First-principles data

Task: estimate the r²SCAN+rVV10 result for HCl adsorbed on bare Si0.5Ge0.5(100), with buckled dimers (p(2×2)) (coverage 0.82 per nm², intact) (remark: one random arrangement of the alloy; at best metastable, as a reacted form is lower in r2SCAN+rVV10).
Answer: minimum Cl-Si distance between adsorbate Cl and surface Si 2.75 angstrom and maximum change in Cl–H bond length upon adsorption 0.039 angstrom

Task: estimate the rev-vdW-DF2 result for atomic Cl adsorbed on Si-terminated tetragonal MoSi2(112) precovered with 3.2 CH per nm² (1.24 nm² cell).
Answer: nearest surface Si distance from adsorbate Cl 2.12 angstrom

Task: estimate the rev-vdW-DF2 result for atomic Cl adsorbed on Si-terminated C54-TiSi2(111) precovered with 4.4 CH3CH(CH3)O per nm² (simulation cell of 1.36 nm² in the surface plane) (remark: the surface itself rearranges; the layer has a lower arrangement that the search missed; the search may have missed a lower arrangement of the layer).
Answer: nearest surface Si distance from adsorbate Cl 2.21 angstrom